At the MACE-MPA-0 (machine-learned potential) level, Y substituting for Ta (7-fold site) in Ta3B4 (Immm) (1 in 15) shows a substitutional energy of 1.79 eV.
At the HSE level, Br substituting for Se in MgZnSeTe (R3m) (1 in 16) (remark: doubtful: it includes the strain energy of another functional's geometry) shows a substitutional energy of 1.72 eV.
According to MACE-MPA-0 (machine-learned potential), cadmium replacing thallium (10-fold site) in Sr₅Tl₃ (Fmmm) (1-in-12 replacement) (remark: doubtful: it relaxed to a cell whose proportions differ from the given one's by over 8%) has a substitutional energy of 0.36 eV.
According to PET-OMAD-S (machine-learned potential), Si substituting for Al in Ti4Al3 (Cmmm) (1 in 12) has a substitutional energy of -0.77 eV.
According to HSE, niobium replacing titanium (3-fold site) in TiO (P-62m) (1-in-18 replacement) has a substitutional energy of 1.79 eV.
According to r²SCAN, N substituting for Se (next to 1 Sn and 2 V) in VSnS2Se2 (Cm) (1 in 12) (remark: doubtful: it includes the strain energy of another functional's geometry) has a substitutional energy of 0.79 eV.
According to r²SCAN-L, antimony replacing manganese in Y₂ZnMnO₆ (C2/m) (1-in-4 replacement) (remark: doubtful: it includes the strain energy of another functional's geometry) has a substitutional energy of 2.76 eV.
According to GGA-PBEsol, Ga substituting for Si (site 2 of 2) in BaSi2 (C2/m) (1 in 16) has a substitutional energy of -0.26 eV.
According to rVV10, bromine replacing iodine in SbSI (C2/m) (1-in-12 replacement) has a substitutional energy of -0.22 eV.
At the rMS-RPBEl level, cobalt replacing ruthenium in MnRuNiAl (F-43m) (1-in-8 replacement) (remark: doubtful: it includes the strain energy of another functional's geometry) shows a substitutional energy of -0.29 eV.
At the HSE level, tellurium replacing selenium in a sheet of Th₂S₂SeH₂ (1-in-4 replacement) (remark: doubtful: it includes the strain energy of another functional's geometry) shows a substitutional energy of 0.99 eV.
According to GGA-PBEsol, yttrium replacing tin in Ti₅Sn₃ (P6₃/mcm) (1-in-12 replacement) has a substitutional energy of 3.03 eV.